Calculated properties

When threefold-coordinated Si with back bonds to one Ge, one O and one Si near the interface of HfO2/SiO2 on Si-strained Si0.5Ge0.5(001) (0.7 Å into the Si0.5Ge0.5 from interface 1, the upper (001) face of Si0.5Ge0.5 against SiO2, total charge 0, reaction: among the atoms of Si• + H2S, a step that breaks Ge-Si, Hf-S and S-H and forms Si-H and Si-S) is calculated with HISS (remark: one path at one site in one model; a more direct path may be much lower; not checked against measurements), the energy of the transition state relative to the neutral dangling bond alone and H2S in the gas is 1.17 eV.